tetragonal EuMnNH2 (P4/mmm) by r2SCAN => magnetic moment 0.00 μB/atom
LaGd3O4Cl4 (Amm2) by r2SCAN => number of electrons in occupied 5d states per La atom 1.2, band center ε_5d − E_VBM of occupied La states -2.15 eV, number of electrons in occupied 4f states per La atom 0.2, band center ε_4f − E_VBM of occupied La states -1.16 eV, number of electrons in occupied 5d states per Gd atom 1.2, band center ε_5d − E_VBM of occupied Gd states -2.10 eV
monoclinic Y3FeSi3 (C2/m) by r2SCAN => average Bader volume per Y atom 16.4 Å^3, average Bader volume per Fe atom 16.2 Å^3, average Bader volume per Si atom 25.2 Å^3
tetragonal RbInH4 (I4_1/a) by r2SCAN => number of electrons in occupied 4p states per Rb atom 6.0, band center ε_4p − E_VBM of occupied Rb states -9.51 eV, number of electrons in occupied 5s states per In atom 0.9, band center ε_5s − E_VBM of occupied In states -4.75 eV, number of electrons in occupied 5p states per In atom 2.0, band center ε_5p − E_VBM of occupied In states -0.92 eV
tetragonal Y5Au2Sb (I4/mcm) by r2SCAN => orbital-resolved DOS at EF for Y 4d (eV⁻¹ per Y atom) 0.96, orbital-resolved DOS at EF for Au 5d (eV⁻¹ per Au atom) 0.075, orbital-resolved DOS at EF for Sb 5s (eV⁻¹ per Sb atom) 0.016, orbital-resolved DOS at EF for Sb 5p (eV⁻¹ per Sb atom) 0.16
orthorhombic Y4SbSe3 (Cmmm) by r2SCAN+rVV10 => selenium 4p band centre (filled states only, Fermi level at zero) -5.21 eV
tetragonal CsSbClF3 (I-42m) by r2SCAN => calculated minimum direct band gap with spin-orbit coupling 3.96 eV
tetragonal ZrCuP (I4/mmm) by r2SCAN => electric field gradient Vzz at Zr -1.45 ×10²¹ V/m², quadrupole asymmetry parameter for zirconium 0.00, Zr quadrupolar coupling magnitude 6.17 MHz, highest NQR transition frequency for Zr 1.85 MHz, electric field gradient Vzz at Cu -3.04 ×10²¹ V/m², quadrupole asymmetry parameter for copper 0.27